Simulation summary

| formula | space group | system | functional | remark | surface energy σ [J/m^2] |
|---|---|---|---|---|---|
| half-Heusler TiNiGe | F-43m | (110) surface, 11.9 Å film | rVV10 | doubtful: it includes the strain energy of another functional's geometry | 2.30 |
| rhombohedral tristrontium dibismuthide | R-3c, no. 167 | (10-11)-oriented surface, 10.4 Å thick film | r²SCAN+SOC | doubtful: it includes the strain energy of another functional's geometry | 0.51 |